Calculated properties

formula, space group, functional, result
Cs3La2Bi3, Pmmn, r²SCAN+rVV10, heat of formation -0.76 eV/atom
Zr3Pd4Bi4, P-43m, PBE, mean atomic volume 24.8 Å^3/atom